DFT results

Calculations on tetragonal (P42/nmc) Hf0.5Zr0.5O2 co-doped with 12.5 at.% Y and 6.25 at.% W (cation basis) (unstressed, disorder represented by a single Hf13Zr13Y4W2O64 quasirandom cell) with r²SCAN+rVV10 (remark: this method missed its lab check; the tetragonal cell is distorted, and is tetragonal only on average) yield an orientationally averaged static dielectric constant, clamped cell of 37.8, an ε_min^S (static, smallest principal value) of 20.7, an ε2^S (static, ε1^S ≤ ε2^S ≤ ε3^S, principal values) of 40.4 and a largest principal low-frequency dielectric constant, clamped (fixed strain) of 52.4.
With harmonic transition-state theory on RPBE//rev-vdW-DF2, we obtain for the bond scission of adsorbed CF2O that gives CF2* and O* on iridium (111) a lg(k_rev/s⁻¹) at 300 °C, site-normalised, unit coverages of 6.5 and a log10 of the reactive sticking probability at 300 °C of -14.9.
Calculations on the reaction AlMe3 → AlMe2* + Me* (AlMe3 = trimethylaluminium) at a full inhibitor layer of aniline (bound by aniline + OH* → C6H6N* + H2O; 4.5 per nm²), less one molecule per cell, on amorphous Al2O3 surface with an OH density of 7.2 nm⁻² (10 Pa gas pressure, 1.11 nm² cell) with transition-state theory on optB88-vdW//r²SCAN+rVV10 (remark: not checked against measurements; one patch of a glass that a learned potential made; the slab has a lower form; with estimated vibrations) yield a lg(k/s⁻¹) for the reaction starting from the adsorbed state, 250 °C of 3.8.
Calculations on an O atom (bonded to 2 Ga and 1 Zn; 2.64 Å from the defect) at an O vacancy holding two H (charge 0; as two H on metals; the missing O was bonded to 3 Ga; nearest metals Ga at 1.9 Å, Ga at 2.0 Å, Ga at 2.4 Å, Ga at 3.3 Å and Ga at 3.4 Å) in a-GaZnO (Ga:Zn = 2:1) with HSE06 on r²SCAN geometries (remark: such values missed their lab check; a learned potential made the glass) yield a nuclear quadrupole coupling constant C_Q of ¹⁷O of 5.35 MHz.
Calculations on the reaction CCHCH2CCCH2CH2CHO* + O* → CCHCH2CCCH2CH2CO* + OH* on the Ru(0001) surface with harmonic transition-state theory on rev-vdW-DF2 (remark: this method missed its lab check on barriers; a lower path, on which other bonds change too, may exist) yield a log₁₀(k1/s⁻¹), forward step, per site with θ = 1 for each adsorbed reactant, T = 200 °C of -3.1, a log₁₀(k1/s⁻¹), forward step, per site with θ = 1 for each adsorbed reactant, T = 300 °C of -0.2, a log₁₀(k1/s⁻¹), forward step, per site with θ = 1 for each adsorbed reactant, T = 400 °C of 1.8 and a lg(k_rev/s⁻¹) at 300 °C, site-normalised, unit coverages of 1.0.
With r²SCAN+rVV10, we obtain for H2 adsorbate on the (101) surface of α-cristobalite SiO2 with a single silanol coverage of 4.9 per nm² (0.61 intact molecules per nm²) (remark: this method missed its lab check) an E_ads (negative for stable adsorption) of -0.07 eV.
With HSE06 hybrid DFT, we obtain for H interstitial near the Si(001) interface with HfO2 (Δz = 3.7 Å into Si from interface 1 (top (001) face, Si against HfO2), 2 Si bonded in the +1 state, 1 Si in the -1 state) (remark: one site in one model; this method missed its lab check) an isotropic 29Si hyperfine parameter at the most spin-polarized atom in charge state 0 of -143.5 MHz.
Calculations on the reaction SiH4(g) → Si(s) + 2 H2(g) with optB88-vdW//rev-vdW-DF2 (remark: not checked against measurements) yield a ΔEel for the reaction of -0.20 eV, a ΔrG at 200 °C, pi = 1 bar for every gas of -0.70 eV, a ΔrG at 300 °C, pi = 1 bar for every gas of -0.80 eV and a ΔrG at 400 °C, pi = 1 bar for every gas of -0.90 eV.
Calculations on a C atom (bonded to H and 2 C, and to Rh of the surface; one of 4 alike) of intact adsorbed benzotriazole on bare Rh(111) surface (surface concentration Γ = 1.01 nm⁻²) with r²SCAN ΔSCF on r²SCAN+rVV10 geometries (remark: its lab check passed, but had no case like this) yield an EB(C 1s) (EF = 0, calibrated to one experimental line) of 284.34 eV.
With HSE06 on r²SCAN geometries, we obtain for a Zn atom (neighbours O at 1.92, 1.93 and 1.97 Å; nearest metal Zn at 2.61 Å; 1.98 Å from the defect) at an O vacancy (charge +1; the missing O was bonded to 1 In, 1 Ga and 2 Zn; nearest metals Zn at 1.7 Å, Zn at 2.0 Å, In at 2.3 Å, Ga at 2.9 Å and Ga at 3.7 Å) in In-Ga-Zn oxide (amorphous, 1:1:2 metal atomic ratio) (remark: a learned potential made the glass; this form is never the stable one in HSE06) a s-orbital spin population in the atom's PAW sphere of 0.034 electrons, a p-electron spin moment of the atom within its PAW sphere of 0.044 electrons and a d spin density integrated over the atom's PAW sphere of 0.013 electrons.
Calculations on a lone Ir adatom on Mo(110) with 0.5 ML of O preadsorbed at threefold hollows in a (2×1) pattern with r²SCAN+rVV10 (remark: this method missed its lab check on barriers; the adatom is metastable, as it's lower once it enters or rearranges the surface) yield a surface migration energy by the hopping mechanism, easiest direction of 1.077 eV and an Ea for hopping along the second-fastest diffusion direction of 1.673 eV.
With LAK on r²SCAN geometries, we obtain for an O atom (bonded to 4 In; 3.35 Å from the defect) at an O vacancy holding one H (charge -1; as H on metal; the missing O was bonded to 2 In and 1 Zn; nearest metals Zn at 1.7 Å, In at 1.7 Å, In at 2.3 Å, Zn at 3.2 Å and In at 3.3 Å) in amorphous InGaZnO4 of low density (5.53 g/cm³) (remark: such values missed their lab check; a learned potential made the glass; metals trap two of the electrons, and in HSE06 such forms are almost never as stable as charge +1) a nuclear quadrupole coupling constant C_Q of ¹⁷O of -1.74 MHz.
With r²SCAN+rVV10, we obtain for the reaction BuCCH → C6H9* + H* (by C-H scission; BuCCH = 1-hexyne) on pristine W(110) (A = 1.13 nm² per cell) (remark: this method missed its lab check on barriers) a surface reaction barrier starting from the adsorbed state of 1.20 eV and a ΔE‡ relative to the separated reactants of -3.96 eV.
With PBE0-D3(BJ), we obtain for the gas-phase reaction LuCl3 → LuCl2 + Cl (remark: not checked against measurements) a bond dissociation enthalpy at 298 K of 497.0 kJ/mol and a reaction entropy change at 298 K, 1 bar of 135 J/(mol K).
With RPBE//rev-vdW-DF2, we obtain for a (101)-oriented surface of orthorhombic iridium monosilicide (IrSi) [Pnma] (outer planes as cut: Ir2/Ir2/Si/Si at depths of 0.0/1.7/1.9/2.5 Å, axes: 5.6 × 3.3 × 6.3 Å) (remark: not checked against measurements) an E_surf (at mid-range chemical potentials) of 3.63 J m⁻².
Calculations on a substrate-free ZrO2 film 8 cation layers thick, cut parallel to the (011) plane of the non-polar Pbcn crystal (orientation given for a 5.0 × 5.6 × 5.2 Å bulk cell, each surface carrying 3 adsorbed H2O per 38 Å²) with LDA on r²SCAN+rVV10 geometries (remark: the same calculation in r2SCAN+rVV10 missed its lab check; the Pbcn crystal isn't quite a minimum; rough, as the bare film leaves this phase) yield a ΔE per adsorbed H2O with respect to the clean film (negative when adsorption is favored) of -1.562 eV.
With detailed balance with unit sticking on optB88-vdW//rev-vdW-DF2, we obtain for cyclo[CH2CH2CH2CHCH] adsorbed on Sc/Si-terminated ScSi(010) (axes c < a < b) (remark: the same calculation in rev-vdW-DF2 missed its lab check on binding energies; the program warned about an electronic state) a log10 of the rate constant for desorption in s⁻¹ at 200 °C of 7.1, a log10 of the rate constant for desorption in s⁻¹ at 300 °C of 8.9 and a log10 of the rate constant for desorption in s⁻¹ at 400 °C of 10.0.
Calculations on a Ga atom (neighbours O at 1.84, 1.85, 1.98 and 2.28 Å; H at 1.60 Å; nearest metal Ga at 3.03 Å; 1.6 Å from the defect) at an O vacancy holding one H (charge +1; as H on metal; the missing O was bonded to 3 Ga; nearest metals Ga at 1.8 Å, Ga at 2.0 Å, Ga at 2.2 Å, Ga at 3.1 Å and Zn at 3.1 Å) in In-Ga-Zn oxide (amorphous, 1:4:1 metal atomic ratio) with r²SCAN ΔSCF (remark: not checked against measurements; a learned potential made the glass; without the cell's charged background, about 0.2 eV higher per unit of positive charge) yield a Ga 2p core-level binding energy shift relative to the Ga average in the defect-free film of 0.19 eV.
Calculations on a defect pair of a H interstitial defect and a H interstitial defect in baddeleyite-type hafnium oxide (M_tot = 0 μ_B at q = +2, M_tot = 1 μ_B at q = +1) with HISS (remark: one charge is never the lowest (negative U); the pair isn't bound at some charges; from an extrapolated curve; such barriers missed their lab check, and real ones can be far lower) yield a classical electron-capture energy barrier from the crossing of the configuration-coordinate curves, initial charge +2 of 0.04 eV and a Marcus barrier for electron capture in charge state +2 of 0.06 eV.
With ωB97X-D3(BJ), we obtain for gaseous MoFCl⁻ (sextet, anion of: chlorofluoromolybdenum) an E_ZPE of 0.057 eV.
Calculations on a bilayer of α-In2Se3 (fourfold side up) on α-In2Se3 (fourfold side down) in AbBcA AcBbA stacking (at 2 GPa vertical pressure, sites listed from the bottom up, capitals for anions) with r²SCAN+rVV10 (remark: not checked against measurements; a layer's own planes slip at some shifts, so it may keep its form only by symmetry) yield an energy (enthalpy) relative to AbBcA BaCcB stacking of 237.30 meV per unit cell and a perpendicular distance between facing atomic planes of neighbouring layers of 3.542 Å.
With PBE0-D3(BJ), we obtain for the gas-phase reaction SeMe(NHMe) → SeMe + NHMe a Se-N bond distance to the departing ligand in the reactant complex of 1.833 Å, a cumulative Wiberg-Mayer bond order of the leaving ligand to the remaining fragment of 0.97, a relaxed force constant (1/compliance constant) of the scissile bond of 290 N/m, a total Bader charge of the departing ligand in the reactant complex of -0.34 e and an electronic dissociation energy to unrelaxed fragments of 245 kJ/mol.
Calculations on monoclinic (P21/c) HfO2 with La on 6.25% of the cation sites, Gd on 6.25% of the cation sites and compensating vacancies on 3.12% of the O sites (stress-free, one quasi-random Hf28La2Gd2O62 cell) with DFT-LDA (remark: not checked against measurements) yield a smallest pseudocubic lattice constant of 5.093 Å, an intermediate pseudocubic lattice constant of 5.185 Å and a maximum pseudocubic lattice parameter of 5.244 Å.
Calculations on Th at the coincidence interface of Ir(111) with Si-terminated 3C-SiC(111) (most stable site, one solute atom per 0.77 nm², matched at 4:3 surface cells, rotated by 30°, SiC strained by 1.9% and 1.9%) with r2SCAN meta-GGA (remark: an idealized interface, with no sites tried inside the SiC) yield a minimum Th-C distance from the solute of 2.58 Å, a minimum Th-Ir distance from the solute of 2.76 Å, a minimum Th-Si distance from the solute of 2.92 Å, a Bader charge of solute Th of 1.73 e, a m_Hirshfeld of the Th solute of 0.00 Bohr magnetons and a volume of the Voronoi polyhedron around the Th solute of 16.2 Å^3.